{"formula": "Cd3PbS4", "sg": "Pm-3m", "xc": "HSE06", "remark": "doubtful: it includes the strain energy of another functional's geometry", "energy of mixing from PbS and CdS in the Fm-3m structure [meV/atom]": 61.84}